First-principles data

Calculations on the reaction As-As + HCl → As-Cl + H-As of one molecule with one As-As bond in glassy As2Se3 (at one 2.5 Å bond picked as typical, with the attacked As bonded to 2 Se and 1 As, and the leaving As to 2 Se and 1 As at angles of 89° and 101° to the bond, in the product) with r2SCAN+rVV10 (remark: a learned potential made the glass) yield a Bader charge on the attacked As atom of 0.76 e, a QTAIM charge of the leaving As atom of 0.62 e, a Bader charge of the molecule-derived Cl of -0.48 e and a Bader charge on the transferred H atom of -0.22 e.